First-principles data

| compound | space group | case | functional | remark | highest zone-center phonon [cm-1] |
|---|---|---|---|---|---|
| monoclinic AlIMgSe2 | P2/m | shear strain of +5.4% between the [001] and [010] directions | GGA-PBEsol | without LO-TO splitting | 398 |
| trigonal Bi2GeSb2Se7 | P3m1 | - | rVV10 | without LO-TO splitting | 186 |
| BaB6 | Pm-3m | - | r²SCAN | without LO-TO splitting | 1108 |
| rhombohedral In2SeTe | R3m | - | revPBE+D3(BJ) | without LO-TO splitting | 211 |